Computed values

crystal, symmetry, case, functional, remark, weakest principal silicon-29 hyperfine coupling [MHz], intermediate-magnitude principal value of the ²⁹Si hyperfine tensor [MHz], ²⁹Si A-tensor eigenvalue of greatest magnitude [MHz]
diamond cubic Si, "Fd-3m, No. 227", "pair made of Al at a substitutional site and Ni at an interstitial site, charge 0, spin 1/2, about Cs symmetry, nucleus: Si with 4 Si at 2.34 to 2.36 Å, 4.48 Å from the atom with the most spin, mean of 2 alike", HSE06, "rough, as it's sensitive to the k-mesh; the isotropic part lacks core polarization", -4.50, -5.22, -10.4